DFT results

1. Ti5Pt3 in Cmmm, neutral Pt vacancy (next to 4 Pt and 8 Ti), 32-atom cell: r2SCAN meta-GGA density of states within about 0.4 eV of the Fermi energy 1.251 states/eV per atom
2. FeTlF6 in R-3, neutral lithium at an interstitial site (Li_i), supercell of 32 atoms: r2SCAN meta-GGA maximum host-atom displacement 0.223 Å
3. Ga6RhIr2 in P-3m1, neutral iridium vacancy (V_Ir), supercell of 36 atoms: r2SCAN meta-GGA mean outward displacement of first-shell atoms from the defect site -0.076 Å, maximum host-atom displacement 0.326 Å
4. Ga2SeTe2 in Cc, arsenic at the selenium position (As_Se), sublattice concentration 1/6: TM calculated energy gap between occupied and unoccupied states 0.320 eV
5. ZrHf2S2Se4 in P3m1, scandium at the zirconium position (Sc_Zr), sublattice concentration 1/4: MACE-MPA-0 (machine-learned potential) (remark: doubtful: it includes the strain energy of another functional's geometry) ΔE_sub 0.14 eV
6. AlCoTi2 (11-20) in R3m, 4.3 Å thick layer: r2SCAN meta-GGA (remark: doubtful) surface energy γ 1.76 J/m^2
7. TiHfSi4 in Pmma: r2SCAN meta-GGA V/N 15.2 Å³ per atom
8. MnTlCs2Cl6 (110) in Fm-3m, 14.9 Å thick layer: HSE06 hybrid DFT WF 5.92 eV